| formula | space group | case | theory | result |
|---|---|---|---|---|
| Y2C3 | I-43d | r2SCAN structure | r2SCAN | product ρλ of resistivity and mean free path (constant mean free path) 55.1 ×10⁻¹⁶ Ω m² |
| HfIrSn | P-62m | r2SCAN structure | r2SCAN | product ρλ of resistivity and mean free path (constant mean free path, along a) 304 ×10⁻¹⁶ Ω m²; product ρλ of resistivity and mean free path (constant mean free path, along c) 13.4 ×10⁻¹⁶ Ω m²; product ρλ of resistivity and mean free path (constant mean free path, from the conductivity's mean over directions) 36.9 ×10⁻¹⁶ Ω m² |
| CaNi12B6 | R-3m | cell and coordinates from the r²SCAN meta-GGA | HSE06 | product ρλ of resistivity and mean free path (constant mean free path, along a) 16.0 ×10⁻¹⁶ Ω m²; product ρλ of resistivity and mean free path (constant mean free path, along c) 14.0 ×10⁻¹⁶ Ω m²; product ρλ of resistivity and mean free path (constant mean free path, from the conductivity's mean over directions) 15.2 ×10⁻¹⁶ Ω m² |
| La5Cu4P4O4Cl2 | I4/mmm | cell and coordinates from the r²SCAN meta-GGA | PBEsol | product ρλ of resistivity and mean free path (constant mean free path, along a) 33.6 ×10⁻¹⁶ Ω m²; product ρλ of resistivity and mean free path (constant mean free path, along c) 24800 ×10⁻¹⁶ Ω m²; product ρλ of resistivity and mean free path (constant mean free path, from the conductivity's mean over directions) 50.4 ×10⁻¹⁶ Ω m² |